DFT results

HSE06 on r2SCAN geometries predicts that a Zn atom (bonded to 4 O; 2.26 Å from the defect) at interstitial H (charge -1; as a hydroxyl; nearest metals Zn at 2.2 Å, Zn at 2.3 Å, In at 2.5 Å, In at 2.6 Å and In at 2.6 Å) in non-crystalline In-Zn oxide of metal composition In:Zn = 1:3 (remark: such values missed their lab check; a learned potential made the glass; it may ionize in a larger cell; metals trap two of the electrons, and in HSE06 such forms are almost never as stable as charge +1; includes a lasting rearrangement of the glass) has a ⁶⁷Zn quadrupole coupling C_Q (eQV_zz/h) of 9.7 MHz.
LAK on r2SCAN geometries predicts that a Zn atom (neighbours O at 1.94, 1.99 and 2.12 Å; H at 1.54 Å; nearest metal Zn at 3.05 Å; 1.54 Å from the defect) at an O vacancy holding one H (charge -1; as H on metal; the missing O was bonded to 2 Ga and 2 Zn; nearest metals Zn at 2.0 Å, Ga at 2.0 Å, Zn at 2.0 Å, Ga at 2.4 Å and Zn at 3.3 Å) in amorphous InGaZnO₄ (a-InGaZnO₄) (remark: such values missed their lab check; a learned potential made the glass; metals trap two of the electrons, and in HSE06 such forms are almost never as stable as charge +1) has a ⁶⁷Zn quadrupole coupling C_Q (eQV_zz/h) of -30.6 MHz and a quadrupolar asymmetry of 0.72.
LAK on r2SCAN geometries gives a Zn atom (bonded to 4 O; 3.91 Å from the defect) at an O vacancy holding one H (charge +1; as H on metal; the missing O was bonded to 4 Zn; nearest metals Zn at 1.9 Å, Zn at 2.1 Å, Zn at 2.4 Å, Zn at 2.8 Å and Zn at 2.9 Å) in amorphous indium gallium zinc oxide with an atomic ratio of In:Ga:Zn = 1:1:4 (remark: such values missed their lab check; a learned potential made the glass) a ⁶⁷Zn quadrupole coupling C_Q (eQV_zz/h) of -13.3 MHz.